DFT results

## H on Te's site in free-standing monolayer 2H-MoTe2
rev-vdW-DF2 results
remark: its spin or shape changed in this method; a lower bound, as the guest's own compounds aren't counted; not checked against measurements
E_f (q = 0, Mo-rich, μ_H from H2 gas): 1.69 eV
E_f (q = 0, Te-rich, μ_H from H2 gas): 1.96 eV

## N_Se–V_Se complex with the vacancy across the layer in free-standing monolayer 2H-MoSe2
HSE06 results
remark: a lower bound, as the guest's own compounds aren't counted; not checked against measurements
E_f (q = 0, Mo-rich, μ_N from N2 gas): 1.24 eV
E_f (q = 0, Se-rich, μ_N from N2 gas): 3.55 eV

## S-site Hf in free-standing 2H-WS2 single layer
rev-vdW-DF2 results
remark: not checked against measurements
formation energy when neutral (from hcp Hf and α-S): 3.28 eV

## substitutional Re on the B site (Re_B) in freestanding monolayer h-BN
rev-vdW-DF2 results
remark: depends on the cell's size; not checked against measurements
formation energy when neutral (from hcp Re and α-B): 8.90 eV

## adsorbed oxygen atom on freestanding single-layer WSe2 (2H phase) under a biaxial tensile strain of 4%
rev-vdW-DF2 results
remark: the same atoms are lower as another defect; not checked against measurements
ΔHf(q = 0) vs O2 gas: 0.26 eV

## Ag on Pd's site beside a vacancy of Se in free-standing monolayer PdSe2 (pentagonal)
rev-vdW-DF2 results
remark: not checked against measurements
formation energy when neutral (from fcc Ag, fcc Pd and solid Se): 2.49 eV

## interstitial vanadium inside the layer in free-standing monolayer 2H-MoS2
rev-vdW-DF2 results
remark: the same atoms are lower as another defect; not checked against measurements
E_f(q = 0), μ_V = μ(bcc V): 3.53 eV

## Zn-doped puckered GeS monolayer, Zn on the Ge sublattice, free-standing
r²SCAN+rVV10 results
remark: not checked against measurements
formation energy when neutral (from hcp Zn and diamond-structure Ge): -0.64 eV

## Hf-substitutional W in freestanding ML 1T-HfS2
rev-vdW-DF2 results
remark: not checked against measurements
formation energy when neutral (from bcc W and hcp Hf): 4.23 eV

## Bi on Sn's site in free-standing monolayer 1T-SnS2
rev-vdW-DF2 results
remark: not checked against measurements
formation energy in the 0 charge state from solid Bi and α-Sn: 1.31 eV

## gallium atom replacing tellurium in a free-standing GaTe monolayer
rev-vdW-DF2 results
remark: not checked against measurements
formation enthalpy of the neutral defect relative to solid Ga and solid Te: 2.09 eV
energy of formation when neutral, gallium-rich environment: 1.51 eV
energy of formation when neutral, tellurium-rich environment: 2.66 eV

## tin atom replacing gallium in a free-standing GaSe monolayer
HSE06 results
remark: not checked against measurements
formation energy when neutral (from α-Sn and solid Ga): 1.89 eV

## As on S's site in free-standing monolayer 1T-ZrS2
r²SCAN+rVV10 results
remark: not checked against measurements
formation energy in the 0 charge state from solid As and α-S: 3.08 eV

## arsenic atom replacing indium in a free-standing InSe monolayer
rev-vdW-DF2 results
remark: its spin or shape changed in this method; a lower bound, as the guest's own compounds aren't counted; not checked against measurements
defect formation energy in the neutral charge state, In-rich limit, elemental solid As reference: 1.82 eV
defect formation energy in the neutral charge state, Se-rich limit, elemental solid As reference: 0.93 eV

## an adatom of Sb on free-standing monolayer 1T-HfSe2
rev-vdW-DF2 results
remark: its spin or shape changed in this method; not checked against measurements
uncharged defect formation energy with solid antimony as the reservoir: 2.02 eV

## bismuth atom replacing gallium in a free-standing GaS monolayer
rev-vdW-DF2 results
remark: not checked against measurements
formation enthalpy of the neutral defect relative to solid Bi and solid Ga: 2.30 eV